Simulation summary

GaAlPAs [R3m], -2% uniaxial strain along [0001] | r²SCAN | mean transverse strain: 0.397 %
D022-Mn₃Ga, uniaxial strain ε = +1% along [001] | r²SCAN | mean transverse strain: -0.276 %
Hf₃Al₂B₄ [#155], uniaxial strain ε = +0.8% along [11̄00] | r²SCAN | mean transverse strain: -0.208 %
Sb4Se3 [R-3m], -2% uniaxial strain along [1-100] | r2SCAN+D3(BJ) | mean transverse strain: 0.848 %
ordered Ga₀.₇₅Al₀.₂₅N [#121], uniaxial strain ε = -4.5% along [001] | r²SCAN | mean transverse strain: 1.665 %
Sr₂CN₂F₂ [#164], uniaxial strain ε = -0.5% along [11̄00] | HSE06 | mean transverse strain: 0.143 %
ordered MgSe₀.₄Te₀.₆ [#119], uniaxial strain ε = -1.6% along [001] | r²SCAN | mean transverse strain: 0.640 %
3R-niobium diselenide, uniaxial strain ε = -1.5% along [112̄0] | r2SCAN+D3(BJ) | mean transverse strain: 0.340 %